Formula	System	Method	Remark	Quadrupole coupling C_Q of ¹⁷O [MHz]
low-density a-InGaZnO4 (ρ = 5.53 g/cm³)	O atom (bonded to 2 In and 1 Zn; 2.79 Å from the defect) at interstitial H (charge -1; as H on metal; nearest metals Zn at 1.6 Å, Zn at 1.7 Å, Zn at 2.9 Å, Zn at 3.1 Å and In at 3.3 Å)	HSE06 on r2SCAN geometries	such values missed their lab check; a learned potential made the glass; usually not the lowest form at this charge	5.52